We ran HISS on AgCu₂Pd₃ [#164] and found that its DOS within ~0.4 eV of E_F is 0.223 states/eV per atom, its highest zone-center phonon frequency of the computed cell is 222.1 cm⁻¹ and its alloy formation enthalpy from the Pm3̄m parent compounds PdCu and PdAg is 33.93 meV/atom.
When LuLaH₄ [#123] (1 + 1 superlattice) is calculated with LAK, the DOS within ~0.4 eV of E_F is 0.244 states/eV per atom.
When NiNbTi₂ [#65] is calculated with PBEsol (remark: doubtful: it relaxed to a cell whose proportions differ from the given one's by over 8%), the DOS within ~0.4 eV of E_F is 1.117 states/eV per atom and the highest zone-center phonon frequency of the computed cell is 262.4 cm⁻¹.
When RuNb [#65] is calculated with SCAN, the DOS within ~0.4 eV of E_F is 0.858 states/eV per atom.
When Nb₆C₂ON₃ [#8] (+2.4% biaxial strain in the (001) plane) is calculated with r2SCAN, the DOS within ~0.4 eV of E_F is 0.152 states/eV per atom, the energy relative to the unstrained structure is 22.09 meV/atom and the mean in-plane stress σ_∥ (positive = tensile) is 12.24 GPa.
When Ti4S5Te3 [P3m1] (-1.2% uniaxial strain along [11-20]) is calculated with HSE06+D3(BJ), the DOS within ~0.4 eV of E_F is 0.305 states/eV per atom, the energy relative to the unstrained structure is 0.734 meV/atom and the σ_uniaxial (tensile > 0) is -1.079 GPa.
We ran WC on NiNbB₄ [#65] and found that its DOS within ~0.4 eV of E_F is 0.386 states/eV per atom.
We ran HSEsol on Pt₂W₅Mo [#12] and found that its DOS within ~0.4 eV of E_F is 0.573 states/eV per atom and its alloy formation enthalpy from the P2/m parent compounds Mo₃Pt and W₃Pt is 1.025 meV/atom.
When NiS [#225] is calculated with LDA (VWN), the DOS within ~0.4 eV of E_F is 0.691 states/eV per atom.
When Al₃RhMg₂ [#194] is calculated with r2SCAN, the DOS within ~0.4 eV of E_F is 0.360 states/eV per atom.
We ran rev-vdW-DF2 on Fe₂CaSiP [#107] and found that its DOS within ~0.4 eV of E_F is 0.790 states/eV per atom.
When CdPdYGe₂ [#22] is calculated with r2SCAN, the DOS within ~0.4 eV of E_F is 0.231 states/eV per atom.
We ran PBEsol+D3 on Bi₄Au₃CuAg₄ [#121] and found that its DOS within ~0.4 eV of E_F is 0.318 states/eV per atom.
When Nb4Ni4SiGe3 [I4mm] (+1.5% uniaxial strain along [110]) is calculated with r²SCAN+SOC, the DOS within ~0.4 eV of E_F is 0.698 states/eV per atom, the energy relative to the unstrained structure is 1.765 meV/atom and the σ_uniaxial (tensile > 0) is 2.681 GPa.
We ran mBEEF on CoIr [#70] and found that its DOS within ~0.4 eV of E_F is 1.048 states/eV per atom, its spin polarization around the Fermi energy is -15.30 % and its highest spin moment of any atom is 1.794 μ_B.
When Sn₃AlLu₂O₆ [#12] (on the lattice of Lu2ScSn3O6) is calculated with PBEsol, the DOS within ~0.4 eV of E_F is 0.133 states/eV per atom.
We ran BEEF-vdW on FeSi-type SnRh and found that its DOS within ~0.4 eV of E_F is 0.427 states/eV per atom.
We ran r²SCAN+rVV10 on RuNiZnCa₂ [#8] and found that its DOS within ~0.4 eV of E_F is 0.479 states/eV per atom, its spin polarization around the Fermi energy is -9.21 %, its highest spin moment of any atom is 0.625 μ_B and its alloy formation enthalpy from the Immm parent compounds Ca₂ZnNi₂ and Ca₂ZnRu₂ is 31.17 meV/atom.
When ScSi₂ [#11] is calculated with MS-PBEl, the DOS within ~0.4 eV of E_F is 0.380 states/eV per atom.
When Cu₂AuAgCa₂Si₄ [#21] is calculated with HSE06, the DOS within ~0.4 eV of E_F is 0.258 states/eV per atom, the VRH shear modulus G is 47.72 GPa, the Hill Young's modulus E_H is 121.9 GPa, the highest zone-center phonon frequency of the computed cell is 444.5 cm⁻¹, the alloy formation enthalpy from the I4̄m2 parent compounds CaAgCuSi₂ and CaAuCuSi₂ is -0.310 meV/atom and the VRH Poisson's ratio is 0.277.
When SbAs₂P₉ [#1] is calculated with optB88-vdW, the DOS within ~0.4 eV of E_F is 0.186 states/eV per atom and the alloy formation enthalpy from the Pm parent compounds AsP₃ and SbP₃ is 5.862 meV/atom.
When Sn₃Nb₄Sc₄Ge [#107] is calculated with r²SCAN+rVV10, the DOS within ~0.4 eV of E_F is 0.746 states/eV per atom.
When Bi₃In₃Cd₃SeS₂ [#8] is calculated with HSE06, the DOS within ~0.4 eV of E_F is 0.055 states/eV per atom.
We ran LDA on SnIn₂Cu₆Rh₃ [#12] and found that its DOS within ~0.4 eV of E_F is 0.312 states/eV per atom.